Simulation summary

The (103) surface of chalcopyrite CdGeAs2 (space group I-42d) was studied in r2SCAN, where its surface energy per unit area equals 0.62 J/m^2.

Within r2SCAN, the (31-1) surface of Zn2Sn2AsP3 (space group C2) (remark: may be polar) is found to have a surface energy per unit area of 0.90 J/m^2.

Within r2SCAN, the (102) surface of Ti3Mo3B4 (space group Amm2) is found to have a surface energy per unit area of 3.31 J/m^2.

The (110) surface of V3Zn2N (space group P4132) was studied in r2SCAN, where its surface energy per unit area equals 2.58 J/m^2.

The (22-1) surface of Mg3TeSe2 (space group Cc) was studied in r²SCAN+rVV10, where its surface energy per unit area equals 0.69 J/m^2.

Within r2SCAN, the (11-20) surface of KLiBeF4 (space group P63) is found to have a surface energy per unit area of 0.46 J/m^2.

Within r2SCAN, the (10-11) surface of Ta2GaC MAX phase is found to have a surface energy per unit area of 2.33 J/m^2.

The (111) surface of Ca2PbO4 (space group Pbam) was studied in r²SCAN+rVV10, where its surface energy per unit area equals 1.18 J/m^2.